r2SCAN+rVV10 predicts that a near-interfacial H_i defect in the a-Al2O3/single-layer WSe2 heterostructure (0.4 Å inside 1L WSe2 from interface #2, 1 O neighbours at charge +1, 2 Al neighbours at charge -1) (remark: one site in one model; shallow levels aren't counted; its depth differs with its charge) has a lowest-energy charge state when the Fermi level lies at the monolayer WSe2 valence-band edge of 1 e and a charge state with the lowest formation energy for EF at the CBM of ML WSe2 of -1 e.